Simulation summary

barium zinc pyrovanadate (BaZnV2O7) in P21/c by r2SCAN+rVV10 → maximum Brillouin figure of merit n⁷p²/(ρv) 347.8 10⁻⁹ m² s/kg, dn_avg/dP 12.93 10⁻³ per GPa, largest stress-optical coefficient 7.9 per TPa, maximum M2 (longitudinal acoustic mode) 11.12 10⁻¹⁵ s³/kg
KSrBr3 in R-3 by r2SCAN+rVV10 → maximum Brillouin figure of merit n⁷p²/(ρv) 204.3 10⁻⁹ m² s/kg, dn_avg/dP 28.30 10⁻³ per GPa, largest stress-optical coefficient 18.65 per TPa, maximum M2 (longitudinal acoustic mode) 23 10⁻¹⁵ s³/kg
Cs2GeSe3 in C2/m by r2SCAN+rVV10 → maximum Brillouin figure of merit n⁷p²/(ρv) 1194 10⁻⁹ m² s/kg, dn_avg/dP 62.07 10⁻³ per GPa, largest stress-optical coefficient 46.2 per TPa, maximum M2 (longitudinal acoustic mode) 138.61 10⁻¹⁵ s³/kg
CaAg2Cl4 in Cmmm by r2SCAN+rVV10 → maximum Brillouin figure of merit n⁷p²/(ρv) 616.1 10⁻⁹ m² s/kg, dn_avg/dP 22.50 10⁻³ per GPa, largest stress-optical coefficient 28.52 per TPa, maximum M2 (longitudinal acoustic mode) 31.1 10⁻¹⁵ s³/kg
PbPdSi(P2O7)2 in P21/m by r2SCAN+rVV10 → maximum Brillouin figure of merit n⁷p²/(ρv) 329 10⁻⁹ m² s/kg, dn_avg/dP 10.88 10⁻³ per GPa, largest stress-optical coefficient 5.84 per TPa, maximum M2 (longitudinal acoustic mode) 9.81 10⁻¹⁵ s³/kg
RbAg2PS4 in I-42m by r2SCAN+rVV10 → maximum Brillouin figure of merit n⁷p²/(ρv) 1013.6 10⁻⁹ m² s/kg, dn_avg/dP 19.14 10⁻³ per GPa, largest stress-optical coefficient 33.41 per TPa, maximum M2 (longitudinal acoustic mode) 29.7 10⁻¹⁵ s³/kg
CsMgAs in P4/nmm by r2SCAN+rVV10 → maximum Brillouin figure of merit n⁷p²/(ρv) 409.7 10⁻⁹ m² s/kg, dn_avg/dP 15.62 10⁻³ per GPa, largest stress-optical coefficient 22.22 per TPa, maximum M2 (longitudinal acoustic mode) 50.1 10⁻¹⁵ s³/kg
Cs2TiOF4 in Pna21 by r2SCAN+rVV10 → maximum Brillouin figure of merit n⁷p²/(ρv) 121.3 10⁻⁹ m² s/kg, dn_avg/dP 16.89 10⁻³ per GPa, largest stress-optical coefficient 3.4 per TPa, maximum M2 (longitudinal acoustic mode) 8.78 10⁻¹⁵ s³/kg
CsBiF6 in R-3 by r2SCAN+rVV10 → maximum Brillouin figure of merit n⁷p²/(ρv) 154 10⁻⁹ m² s/kg, dn_avg/dP 26.04 10⁻³ per GPa, maximum M2 (longitudinal acoustic mode) 21.67 10⁻¹⁵ s³/kg
cesium sulfide (Cs2S) in P63/mmc by r2SCAN+rVV10 → maximum Brillouin figure of merit n⁷p²/(ρv) 344.1 10⁻⁹ m² s/kg, dn_avg/dP 28.45 10⁻³ per GPa, largest stress-optical coefficient 8 per TPa, maximum M2 (longitudinal acoustic mode) 25.13 10⁻¹⁵ s³/kg
LiSr2ReN4 in P21/m by r2SCAN+rVV10 → maximum Brillouin figure of merit n⁷p²/(ρv) 219.3 10⁻⁹ m² s/kg, dn_avg/dP 6.60 10⁻³ per GPa, largest stress-optical coefficient 5.06 per TPa, maximum M2 (longitudinal acoustic mode) 3.60 10⁻¹⁵ s³/kg
TlSrPS4 in Pnma by r2SCAN+rVV10 → maximum Brillouin figure of merit n⁷p²/(ρv) 2402.8 10⁻⁹ m² s/kg, dn_avg/dP 48.13 10⁻³ per GPa, largest stress-optical coefficient 48.32 per TPa, maximum M2 (longitudinal acoustic mode) 135.4 10⁻¹⁵ s³/kg
Cs2NaAlP2 in Ibam by DFT-r2SCAN → maximum Brillouin figure of merit n⁷p²/(ρv) 436.4 10⁻⁹ m² s/kg, dn_avg/dP 24.59 10⁻³ per GPa, largest stress-optical coefficient 17.01 per TPa, maximum M2 (longitudinal acoustic mode) 42.9 10⁻¹⁵ s³/kg